Calculated properties

triclinic C16H20N10O4S2Zn [P-1, triclinic]; r²SCAN+rVV10; formation energy relative to the convex hull: 201 meV per atom; cohesive energy: 4.70 eV atom⁻¹; crystallographic density Dx: 1.71 g/cm3